According to DFT (r2SCAN), Hf2Ta4Al3C3 in C2/c has an EFG Vzz (Hf) of 9.18 ×10²¹ V/m², a quadrupole asymmetry parameter for hafnium of 0.27, a magnitude of the Hf quadrupole coupling constant of 748 MHz and a highest NQR transition frequency for Hf of 159 MHz.

At the r²SCAN+rVV10 level, RbCuTeSe3 in P21/m shows an average net Bader charge per Rb atom of 0.80 e, an average net Bader charge per Cu atom of 0.36 e, an average net Bader charge per Te atom of 0.94 e and an average net Bader charge per Se atom of -0.70 e.

At the DFT (r2SCAN) level, Zr2Co2Sn in Cmmm (remark: With all its spins parallel, the crystal lies 22 meV per spin above this order in r2SCAN, which is far more than in the model. So its spins don't follow the model, and none of these values can be relied on) shows a mean Co spin moment together with the spin it induces in its surroundings of 0.86 Bohr magnetons.

According to r²SCAN+rVV10, Rb4PbBr6 in R-3c has an occupied Br 4p band center relative to the valence band maximum of -1.39 eV.

At the DFT (r2SCAN) level, La13Al2 in P-1 shows a density of states at the Fermi level of 1.11 per eV per atom.

According to DFT (r2SCAN), ZrVAs in I4/mmm has a C11 of 197 GPa, a C12 of 132 GPa, a C13 of 100 GPa, a C33 of 252 GPa, a C44 of 77.4 GPa and a C66 of 151 GPa.

According to DFT (r2SCAN), RhIr4 in R-3m has a cell volume per atom of 14.1 Å3/atom.

At the DFT (r2SCAN) level, hexagonal europium trihydroxide shows an O–H nearest-neighbor distance of 0.96 angstrom and a Eu–O nearest-neighbor distance of 2.47 angstrom.